First-principles data

* K2NaAlAs2 (space group Ibam), (010) surface, 7.6 Å film: r2SCAN electron affinity 0.97 eV
* alpha-cristobalite SiO₂, (0 0 1) face, thickness t = 12.0 Å: LDA surface energy 2.29 J/m2; vs experimental value: SiO2 (phase not stated): mean surface energy = 0.287 J/m²
* Y₂Sc₂InN₅ (space group #12): LDA (remark: doubtful: it includes the strain energy of another functional's geometry) formation energy -1.78 eV/atom
* cubic LuH₂, (1 1 0) face, thickness t = 3.5 Å: r2SCAN (remark: doubtful: it includes the strain energy of another functional's geometry) surface energy 1.27 J/m2
* TiPN₃ (space group #38), C atom occupying a N lattice site (next to 1 P), 1-in-18 replacement: r2SCAN computed widest gap near the Fermi level 0.590 eV, computed gap between filled and empty levels 0.590 eV
* SnW₃O₈ (space group #71): LDA density of states within about 0.4 eV of the Fermi level 0.422 states/eV per atom
* Si-I: HSE06@PBE computed smallest direct gap 3.290 eV; vs experimental value: smallest direct gap = 3.4 eV (diamond, approximate)
* beta-Ga2O3 (space group C2/m), (100) surface, 18.2 Å film: r2SCAN (remark: doubtful: it includes the strain energy of another functional's geometry) surface energy 0.77 J/m2
* ordered In₁.₅Ga₀.₅NAs (space group #6): SevenNet-l3i5 (machine-learned potential) bulk modulus 65 GPa
* Ti₂ZrSSe₅ (space group #156): LDA density of states within about 0.4 eV of the Fermi level 0.275 states/eV per atom
* In₅Sb₃ (space group #139): r2SCAN volume 27.1 Å³/atom
* Fe₂Co₃PtNi₂ (space group #160): PBE formation energy 0.04 eV/atom